First-principles data

When Sn replacing Al (SnAl) in alpha-Al₂O₃ (R3̄c) (charge -1, atom: Sn with 6 O at 2.16 to 2.40 Å, part of the defect) is calculated with HSE06 ΔSCF on r²SCAN geometries (remark: such values missed their lab check, which had only other elements), the Sn 3d core-level binding energy shift relative to substitutional Sn on the Al site in charge state +1 is -3.01 eV.

When a single Mo adatom on two layers of pseudomorphic Rh on Ir(111) is calculated with RPBE (remark: not checked against measurements; the added element's arrangement is assumed), the lowest hopping diffusion barrier is 0.486 eV.